Q: What does HSEsol give for double perovskite NiO₆Sr₂U?
A: The calculated direct gap Eg^dir is 3.28 eV, the theoretical density is 7.18 g/cc and the E_compound − E_competing phases is 29 meV per atom.

Q: What does HSE06 hybrid DFT give for Ag₂MgS₄Si (I-4)?
A: The calculated direct gap Eg^dir is 3.19 eV, the theoretical density is 3.77 g/cc and the E_compound − E_competing phases is -9 meV per atom.